First-principles data

monoclinic O<sub>2</sub>Zr, Si at the Zr position, charge -1, spin 1/2, about C1 symmetry, nucleus: Zr with 7 O at 2.04 to 2.28 Å, 3.46 Å from the atom with the most spin | r2SCAN on HSE06 geometries | quadrupole interaction constant eQV_zz/h for zirconium-91 -18.3 MHz | Voronoi spin population of the atom 0.013 electrons
HfZrO4 (space group Pc), vacancy of Hf next to a vacancy of O, polar orthorhombic phase, Hf and Zr in alternate (001) planes, charge -3, spin 1/2, on the O site with 2 Hf and 1 Zr at a mean 2.11 Å, about C1 symmetry, nucleus: Zr with 6 O at 2.02 to 2.28 Å, with the most spin | PBEsol on HSE06 geometries (remark: not checked against measurements) | quadrupole interaction constant eQV_zz/h for zirconium-91 -59.6 MHz